DFT results

## amorphous indium gallium zinc oxide (In:Ga:Zn = 2:2:1 in atomic ratio) with interstitial hydrogen
HISS results
remark: a learned potential made the glass; not checked against measurements; leaves out levels buried in the valence band; some of its traps are shallow in r2SCAN, and may ionise in a larger cell
standard deviation over sites of the filled Kohn-Sham defect level (charge -1, as a hydroxyl beside two trapped electrons): 0.36 eV

## H_i in amorphous InGaZnO₄ generated with a cooling rate of 270 K/ps
HSE06 (relaxed in HSE06) results
remark: a learned potential made the glass; not checked against measurements; leaves out levels buried in the valence band; some of its traps are shallow in r2SCAN, and may ionise in a larger cell
standard deviation over sites of the filled Kohn-Sham defect level (charge -1, as a hydroxyl beside two trapped electrons): 0.36 eV

## an O vacancy holding one H in amorphous Ga-Zn oxide (Ga:Zn = 1:1)
DD-PBE0 results
remark: a learned potential made the glass; not checked against measurements; leaves out levels buried in the valence band; some of its traps are shallow in r2SCAN, and may ionise in a larger cell
std. dev. over sites of the occupied defect KS level, charge -1: 0.54 eV

## O vacancy with one H inside, in amorphous InZnO (cation ratio In:Zn = 1:1)
DFT-HSE06 results
remark: a learned potential made the glass; not checked against measurements; leaves out levels buried in the valence band; some of its traps are shallow in r2SCAN, and may ionise in a larger cell
std. dev. over sites of the occupied defect KS level, charge -1: 0.23 eV

## oxygen vacancy (V_O) in amorphous indium zinc oxide with In:Zn = 1:3
DFT-r2SCAN results
remark: a learned potential made the glass; probably too shallow; leaves out levels buried in the valence band; some of its traps are shallow in r2SCAN, and may ionise in a larger cell
std. dev. over sites of the occupied defect KS level, charge 0: 0.24 eV

## H_O (one H on an O site) in amorphous In-Ga-Zn oxide with In:Ga:Zn = 4:2:3
DFT-HSE06 results
remark: a learned potential made the glass; not checked against measurements; leaves out levels buried in the valence band; some of its traps are shallow in r2SCAN, and may ionise in a larger cell
std. dev. over sites of the occupied defect KS level, charge -1: 0.31 eV

## oxygen vacancy (V_O) in amorphous gallium zinc oxide with Ga:Zn = 1:5
DFT-r2SCAN results
remark: a learned potential made the glass; probably too shallow; leaves out levels buried in the valence band
std. dev. over sites of the occupied defect KS level, charge 0: 0.28 eV

## V_O in a-Ga₂O₃
HISS results
remark: a learned potential made the glass; leaves out levels buried in the valence band
std. dev. over sites of the occupied defect KS level, charge 0: 0.42 eV